ErH2Cl (P-3m1) | r2SCAN+rVV10 | ⟨q_Bader⟩(Er) 1.95 e | ⟨q_Bader⟩(H) -0.62 e | ⟨q_Bader⟩(Cl) -0.70 e
SnAs2Po4 (R-3m) | r2SCAN+rVV10 | ⟨q_Bader⟩(Sn) 0.46 e | ⟨q_Bader⟩(As) -0.05 e | ⟨q_Bader⟩(Po) -0.09 e
Cs2PuO3 (Cmc21) | r2SCAN+U | ⟨q_Bader⟩(Cs) 0.82 e | ⟨q_Bader⟩(Pu) 2.28 e | ⟨q_Bader⟩(O) -1.31 e
AcTiAsO2 (Cmcm) | r2SCAN | ⟨q_Bader⟩(Ac) 2.20 e | ⟨q_Bader⟩(Ti) 1.87 e | ⟨q_Bader⟩(As) -1.38 e | ⟨q_Bader⟩(O) -1.35 e
SrBi5O9 (P1) | r2SCAN+rVV10 | ⟨q_Bader⟩(Sr) 1.64 e | ⟨q_Bader⟩(Bi) 1.92 e | ⟨q_Bader⟩(O) -1.25 e
ZrAgAl (Cmcm) | r2SCAN | ⟨q_Bader⟩(Zr) 1.16 e | ⟨q_Bader⟩(Ag) -0.72 e | ⟨q_Bader⟩(Al) -0.44 e
La3Co2Sn3 (C2/m) | r2SCAN | ⟨q_Bader⟩(La) 1.28 e | ⟨q_Bader⟩(Co) -0.72 e | ⟨q_Bader⟩(Sn) -0.80 e
TiVMnFe (F-43m) | r2SCAN | ⟨q_Bader⟩(Ti) 1.15 e | ⟨q_Bader⟩(V) 0.64 e | ⟨q_Bader⟩(Mn) -0.81 e | ⟨q_Bader⟩(Fe) -0.98 e
CaAgRuF6 (P42nm) | r2SCAN | ⟨q_Bader⟩(Ag) 0.81 e | ⟨q_Bader⟩(Ca) 1.71 e | ⟨q_Bader⟩(Ru) 1.82 e | ⟨q_Bader⟩(F) -0.72 e
Hf3Cu2Al4 (C2/m) | r2SCAN | ⟨q_Bader⟩(Hf) 1.18 e | ⟨q_Bader⟩(Cu) -1.76 e | ⟨q_Bader⟩(Al) -0.01 e
Tl2BiInCl6 (R3) | r2SCAN+rVV10 | ⟨q_Bader⟩(Tl) 0.76 e | ⟨q_Bader⟩(Bi) 1.73 e | ⟨q_Bader⟩(In) 0.82 e | ⟨q_Bader⟩(Cl) -0.68 e
C7H5Cl6OSb (P21/m) | r2SCAN+rVV10 | ⟨q_Bader⟩(Sb) 2.45 e | ⟨q_Bader⟩(H) 0.10 e | ⟨q_Bader⟩(C) 0.13 e | ⟨q_Bader⟩(O) -1.22 e | ⟨q_Bader⟩(Cl) -0.44 e